Task: estimate the r2SCAN result for CeMnSi<sub>2</sub> (Cmcm).
Answer: resistivity × MFP, worst axis 41.8 ×10⁻¹⁶ Ω m²

Q: What does r2SCAN give for TiTaRhAu (P4mm)?
A: The titanium 3d occupation number per atom is 2.9, the occupied Ti 3d band center relative to the Fermi level is -1.84 eV, the tantalum 5d occupation number per atom is 3.9, the occupied Ta 5d band center relative to the Fermi level is -2.48 eV, the rhodium 4d occupation number per atom is 8.3 and the occupied Rh 4d band center relative to the Fermi level is -2.84 eV.

Task: estimate the r2SCAN result for Nb<sub>4</sub>RuV (P4/mmm).
Answer: mean atoms-in-molecules (AIM) basin volume for Nb 16.6 Å3, mean atoms-in-molecules (AIM) basin volume for V 13.2 Å3 and mean atoms-in-molecules (AIM) basin volume for Ru 19.3 Å3

Q: What does r²SCAN+U give for AgV2(P2O7)2 (P-1)?
A: The magnetic moment is 0.14 Bohr magnetons per atom.

Q: What does r²SCAN+rVV10 give for AuCdORb<sub>2</sub> (P2<sub>1</sub>/m)?
A: The resistivity × MFP, worst axis is 243 ×10⁻¹⁶ Ω m².

Q: What does r2SCAN give for Ba4HfNb9O18 (P4/mmm)?
A: The ratio of absorption cross-section to particle volume for a small sphere suspended in water at wavelengths of 400 to 700 nm is 17 μm²/μm³ and the ratio of absorption cross-section to particle volume for a small sphere suspended in water at wavelengths of 700 to 1350 nm is 7.3 μm²/μm³.

Task: estimate the r²SCAN+rVV10 result for C<sub>11</sub>H<sub>16</sub>O<sub>3</sub> (C222<sub>1</sub>).
Answer: VB1–VB2 splitting 0.00 eV

Task: estimate the r2SCAN result for IrTa<sub>4</sub> (I4/m).
Answer: mean atomic volume 17.1 Å³ per atom